DFT results

1. K2Cr2GeSe6 (space group C2/m): HSE06 computed direct band gap 1.57 eV
2. K4OIBr (space group I4mm): HSE06 computed direct band gap 2.37 eV, computed band gap with SOC 2.36 eV, computed minimum direct band gap with spin-orbit coupling 2.36 eV
3. CsCdNpS3 (space group Cmcm): HSE06 computed direct band gap 2.39 eV
4. alpha-zinc borate phosphate: GW (G0W0 from r2SCAN) computed direct band gap 6.46 eV, renormalisation factor Z at the valence-band maximum 0.80, Z(CBM) 0.85, computed band gap with SOC 6.31 eV, computed minimum direct band gap with spin-orbit coupling 6.45 eV
5. IrTlNa2Cl8 (space group P2/m): r2SCAN+rVV10 computed direct band gap 0.98 eV, computed band gap with SOC 0.89 eV
6. Mg2BrCl3 (space group R-3m): r2SCAN+rVV10 computed direct band gap 5.96 eV
7. CoCdTlCl5 (space group C2/c): HSE06 computed direct band gap 4.13 eV, computed band gap with SOC 4.03 eV
8. Ba8Sb5Cl (space group I-4): HSE06 computed direct band gap 1.43 eV, computed band gap with SOC 1.25 eV, computed minimum direct band gap with spin-orbit coupling 1.25 eV